First-principles data

- TaSbO5 (Amm2), neutral O vacancy (next to 2 Sb), 28-atom cell, from the pure elements: MACE-MPA-0+D3(BJ) (machine-learned potential) E_form 2.41 eV
- hexagonal CdZn₅ (P-6m2), neutral zinc monovacancy (V_Zn) (site 3 of 3), in the cadmium-rich limit, using a cell of 24 atoms: LDA (remark: doubtful: it includes the strain energy of another functional's geometry) E_form 1.03 eV
- delafossite CuInO₂ (R-3m), neutral indium monovacancy (V_In), 28-atom supercell, elemental reference states: PBE E_form 5.09 eV
- SnSiC2 (P-4m2), neutral Si vacancy, 32-atom cell, from the pure elements: MS2 (remark: doubtful: it includes the strain energy of another functional's geometry) E_form 7.09 eV
- orthorhombic ordered GaP₀.₇₅As₀.₂₅ (Amm2), neutral phosphorus monovacancy (V_P) (site 2 of 2), 32-atom supercell, elemental reference states: WC (remark: doubtful: it includes the strain energy of another functional's geometry) E_form 3.27 eV
- monoclinic ordered GaP₀.₅As₀.₅ (Cm), neutral arsenic monovacancy (V_As) (site 1 of 2), 32-atom supercell, elemental reference states: LDA (remark: doubtful: it includes the strain energy of another functional's geometry) E_form 3.58 eV
- orthorhombic HfGe₂ (Cmcm), neutral hafnium monovacancy (V_Hf), in the hafnium-rich limit, using a cell of 30 atoms: PET-OMat-S (machine-learned potential) E_form 2.51 eV
- TiIrO4 (Cmmm), neutral Ir vacancy, 24-atom cell, from the pure elements: PBEsol E_form 3.32 eV
- ScTaInC (P63mc), neutral Sc-on-Ta antisite, under +0.8% of biaxial strain in the (0001) plane, 32-atom cell, from the pure elements: PBEsol E_form -0.11 eV
- monoclinic TiNb₂TaC₄ (P2/m), neutral antisite niobium on the tantalum sublattice (Nb_Ta), 32-atom supercell, elemental reference states: PBE E_form 0.12 eV
- α-quartz SiO₂, neutral interstitial lithium (Liᵢ), in the silicon-rich limit, using a cell of 27 atoms: PET-OMat-S (machine-learned potential) E_form -0.37 eV
- cubic CoNi₃Si₈ (Pm-3m), neutral antisite nickel on the silicon sublattice (Ni_Si), 24-atom supercell, elemental reference states: LDA (remark: doubtful: it includes the strain energy of another functional's geometry) E_form 0.57 eV
- HfSi7C8 (Pm), neutral Si-on-C antisite (site 2 of 8), 32-atom cell, from the pure elements: MACE-MPA-0 (machine-learned potential) E_form 3.20 eV
- Heusler VFe₂Sn, neutral vanadium monovacancy (v_V), 32-atom supercell, elemental reference states: SevenNet-l3i5 (machine-learned potential) (remark: not the ground state) E_form 1.26 eV
- hexagonal WMoSe₂Te₂ (P-6m2), neutral antisite molybdenum on the tungsten sublattice (Mo_W), biaxial ε_∥ = -0.75%, (0001) plane in the ordered lattice's basis, cell size 24 atoms, μ_i at pure-element values: rev-vdW-DF2 E_form -0.62 eV
- hexagonal CdTe, neutral cadmium self-interstitial (Cdᵢ), in the cadmium-rich limit, using a cell of 36 atoms: r2SCAN+D4 (remark: doubtful: it includes the strain energy of another functional's geometry) E_form 1.53 eV
- hexagonal NbMoB₄ (P6/mmm), neutral molybdenum monovacancy (V_Mo), 24-atom supercell, elemental reference states: PBEsol E_form 0.29 eV
- tetragonal CaBe₂Ge₂ (P4/nmm), neutral germanium monovacancy (V_Ge) (4-fold site), 30-atom supercell, elemental reference states: optB88-vdW (remark: doubtful: it includes the strain energy of another functional's geometry) E_form 0.71 eV
- inverse spinel MgGa₂O₄ (Imma), neutral magnesium monovacancy (V_Mg), 28-atom supercell, elemental reference states: PBE (remark: doubtful: it includes the strain energy of another functional's geometry) E_form 8.32 eV
- rhombohedral Pb₄S₂SeTe (R3m), neutral lead monovacancy (V_Pb) (next to 6 S), 32-atom supercell, elemental reference states: PBE E_form 2.23 eV
- In3GaPAs3 (Pm), neutral Ga-on-As antisite (site 3 of 3), 32-atom cell, from the pure elements: PBE E_form 1.78 eV
- tetragonal AlNbO₄ (I-4m2), neutral oxygen self-interstitial (Oᵢ), 30-atom supercell, elemental reference states: BLYP (remark: doubtful: it includes the strain energy of another functional's geometry) E_form 1.80 eV
- trigonal YGe₂InTe₅ (P3m1), neutral tellurium monovacancy (V_Te) (next to 3 Ge and 3 Y), 36-atom supercell, elemental reference states: rev-vdW-DF2 (remark: doubtful) E_form 2.55 eV
- full-Heusler MnRh₂Ti, neutral rhodium monovacancy (V_Rh), 32-atom supercell, elemental reference states: PET-OMat-S (machine-learned potential) E_form 1.82 eV
- TaSiC2 (P3m1), neutral C vacancy (site 4 of 6), 36-atom cell, from the pure elements: MACE-MPA-0 (machine-learned potential) E_form 2.64 eV
- monoclinic ordered Ge₀.₂₅Sn₀.₇₅O₂ (P2/m), neutral antisite tin on the germanium sublattice (Sn_Ge), 48-atom supercell, elemental reference states: LDA (remark: doubtful: it includes the strain energy of another functional's geometry) E_form -0.19 eV
- monoclinic Al₆P₃Sb₂As (C2), neutral antisite phosphorus on the antimony sublattice (P_Sb), 36-atom supercell, elemental reference states: PBE E_form -1.08 eV
- tetragonal ordered K₀.₈Na₀.₂Cl (I4/m), neutral potassium monovacancy (V_K), 30-atom supercell, elemental reference states: PBEsol E_form 5.27 eV
- Li2CdGeO4 (C2221), neutral Cd vacancy, 32-atom cell, from the pure elements: PBE E_form 5.12 eV
- rhombohedral NaBiS₂ (R-3m), neutral antisite sulfur on the bismuth sublattice (S_Bi), 28-atom supercell, elemental reference states: LDA (remark: doubtful: it includes the strain energy of another functional's geometry) E_form 2.45 eV
- monoclinic CaMgC₄ (Cm), neutral carbon monovacancy (V_C) (site 4 of 4), 24-atom supercell, elemental reference states: PBE E_form 2.74 eV
- trigonal TlInN₂ (P3m1), neutral nitrogen self-interstitial (Nᵢ), 32-atom supercell, elemental reference states: PBE+D3(BJ) (remark: doubtful: it includes the strain energy of another functional's geometry) E_form 3.34 eV